DFT results

Task: estimate the PBE result for In₆AlGaAs₄Sb₄ [#6].
Answer: mixing energy relative to In₃GaAs₂Sb₂ and In₃AlAs₂Sb₂ in the R3m structure 0.354 meV atom⁻¹